According to HSE06, NaNCO (R3m, #160) (under biaxial strain of -2.4% in the (0001) plane) has a calculated smallest direct gap of 6.090 eV.
According to LDA, LiAgSiSSe₂ (P2₁, #4) has a calculated smallest direct gap of 1.959 eV.
At the GW (G0W0 from r2SCAN) level, GaAl3P4 (Pmm2) (-1.5% biaxial strain in the (100) plane) shows a calculated smallest direct gap of 2.284 eV.
At the HSE06 level, BaYSe2Cl (P4/mmm) shows a calculated smallest direct gap of 2.695 eV, a polycrystalline shear modulus in the Voigt-Reuss-Hill approximation of 24.49 GPa, a modulus of elasticity (Hill average) of 62.83 GPa, an elastic stiffness constant C11 of 104.4 GPa, an elastic stiffness constant C12 of 26.00 GPa and an elastic stiffness constant C13 of 14.23 GPa.
According to PBEsol, the bismuth tantalum vanadium oxide Bi₂TaVO₈ (P2/c, #13) has a calculated smallest direct gap of 2.567 eV.
According to HSE06, the calcium hafnium platinum oxide Ca₄HfPtO₈ (P2/m, #10) (under biaxial strain of -3% in the (010) plane) has a calculated smallest direct gap of 2.963 eV and a median photon energy of the optical transitions of 10.28 eV.
At the PBEsol level, SrCaSi₄O₁₀ (P1, #1) shows a calculated smallest direct gap of 5.005 eV.
At the RS-DDH level, C₁₀H₁₀Cl₆IN₂P (C2/m, #12) shows a calculated smallest direct gap of 4.658 eV.
According to HSE06, GaAl6NAs6 (Cm) has a calculated smallest direct gap of 1.096 eV.
According to LDA, CuTePSe (R3m, #160) (remark: doubtful: the gap is so narrow that the bands may be crossed or inverted) has a calculated smallest direct gap of 0.194 eV.
According to r2SCANh, tin(IV) sulfide (P6̄m2, #187) has a calculated smallest direct gap of 1.401 eV and a median photon energy of the optical transitions of 6.332 eV. In the lab, SnS2 (CdI2 type (C6), P-3m1) shows a smallest direct gap of 2.88 eV (direct transition, optical absorption).
At the LDA level, Rb2NbO3F (I4mm) shows a calculated smallest direct gap of 2.477 eV.
At the HSE06 level, the yttrium lutetium nitride YLuN₂ (P3̄m1, #164) (under biaxial strain of -1.2% in the (0001) plane) shows a calculated smallest direct gap of 1.508 eV, an E_strain of 5.306 meV atom⁻¹ and an average in-plane stress (tensile positive) of -5.177 GPa.
According to CAM-B3LYP, Zn₃SiS₂F₆ (P3̄m1, #164) has a calculated smallest direct gap of 7.711 eV.
At the HSE06 level, CdHg₄STe₄ (Imm2, #44) (lattice fixed to that of MgHg₄STe₄) shows a calculated smallest direct gap of 0.158 eV.
According to DD-r2SCANH, the cesium scandium selenide CsScSe₂ (C2/c, #15) has a calculated smallest direct gap of 4.058 eV.